Computed values

## the gas-phase dissociation SiH2I2 → SiHI2 + H
ωB97M-V//ωB97X-D3(BJ) results
remark: not checked against measurements
bond dissociation energy at 0 K: 3.70 eV

## amorphous SiO2 with 4.1 OH per nm², tricarbonyl(2,3-dimethylbutadiene)ruthenium adsorbed on a full inhibitor layer of (dimethylamino)trimethylsilane (bound by SiMe3(NMe2) + H* → SiC3H9* + C2H7N; 2.8 per nm²), 1.45 nm² cell
r2SCAN+rVV10 results
remark: not checked against measurements; one patch of a glass that a learned potential made; the slab has a lower form
molecular ΔE_ads (negative for binding): -0.56 eV

## reaction Si3H8* → SiH3SiHSiH3* + H* on Si-terminated CoSi2(111) precovered with 6.3 CH2CHCH2 per nm², cell cross-section 1.12 nm^2
rev-vdW-DF2 results
remark: this method missed its lab check on clean surfaces' barriers; the surface itself rearranges; an adsorbed state may be short-lived; the search may have missed a lower arrangement of the layer; the barrier may be too low, as DFT didn't follow the whole path
Ea,rev (from separately adsorbed products): 0.94 eV

## α-Al2O3 [R-3c, rhombohedral], interstitial O (O(i)), total magnetic moment 1 μB for q = +1 and 0 μB for q = 0
DFT (r2SCAN) results
remark: this method missed its lab check
(0/1+) defect level above the top of the valence band: 0.55 eV
(0/1+) defect level below the bottom of the conduction band: 6.60 eV